First-principles data

## amorphous Si2N2O, C on Si's site, mean over sites
HSE06 hybrid DFT results
remark: this method missed its lab check in oxides; a learned potential made the glass; often inside a band
vertical level above valence band (charge -1 to -2): 5.47 eV
vertical level below conduction band (charge -1 to -2): -0.66 eV

## a-ZrO2, W_Zr defect, average over sites
HSE06 hybrid DFT results
remark: this method missed its lab check; a learned potential made the glass
vertical level above valence band (charge 0 to +1): 2.61 eV
vertical level below conduction band (charge 0 to +1): 2.60 eV
vertical level above valence band (charge -1 to 0): 3.23 eV
vertical level below conduction band (charge -1 to 0): 1.98 eV

## a-Si4N2O5, Nb_Si defect, average over sites
HSE06 hybrid DFT results
remark: this method missed its lab check in oxides; a learned potential made the glass; HSE06 spreads holes too much in silica
vertical level above valence band (charge -1 to 0): 2.64 eV
vertical level below conduction band (charge -1 to 0): 2.90 eV

## a-La2Si2O7, Ca_La defect, average over sites
HSE06 hybrid DFT results
remark: this method missed its lab check; a learned potential made the glass; only 1 of 6 sites gave a value
vertical level above valence band (charge -1 to 0): -0.13 eV
vertical level below conduction band (charge -1 to 0): 6.07 eV

## a-Hf2Si2N2O5, Al_Si defect, average over sites
HSE06 hybrid DFT results
remark: this method missed its lab check in oxides; a learned potential made the glass; only 1 of 6 sites gave a value
vertical level above valence band (charge 0 to -1): 2.15 eV
vertical level below conduction band (charge 0 to -1): 2.12 eV

## a-In2O3, S_O defect, average over sites
HSE06 hybrid DFT results
remark: this method missed its lab check; a learned potential made the glass; only 2 of 6 sites gave a value
vertical level above valence band (charge 0 to +1): 0.06 eV
vertical level below conduction band (charge 0 to +1): 2.09 eV

## a-Sc2O3, v_O defect, average over sites
HSE06 hybrid DFT results
remark: this method missed its lab check; a learned potential made the glass
vertical level above valence band (charge +2 to +1): 5.20 eV
vertical level below conduction band (charge +2 to +1): 0.31 eV
vertical level above valence band (charge +1 to +2): 2.81 eV
vertical level below conduction band (charge +1 to +2): 2.68 eV
vertical level above valence band (charge +1 to 0): 5.20 eV
vertical level below conduction band (charge +1 to 0): 0.29 eV

## amorphous Ta2O5, interstitial Cl, mean over sites
HSE06 hybrid DFT results
remark: this method missed its lab check; a learned potential made the glass; often inside a band
vertical level above valence band (charge 0 to +1): -0.08 eV
vertical level below conduction band (charge 0 to +1): 4.96 eV